DFT results

At the r2SCAN level, CrMo$_2$W$_6$ (Fmmm) shows a reflectivity for light of wavelength 450 nm of 57 %, a reflectivity for light of wavelength 550 nm of 56 %, a reflectivity for light of wavelength 633 nm of 57 % and a reflectivity for light of wavelength 650 nm of 57 %.